When the Ag₂Pd₅Sc (100) surface (space group I4/mmm) (8.0 Å thick) is calculated with DFT (r2SCAN), the work function φ is 4.49 eV.

We ran HISS on the CaCuO₂ (110) surface (space group Cmmm) (8.1 Å thick) (remark: doubtful) and found that its work function φ is 6.74 eV.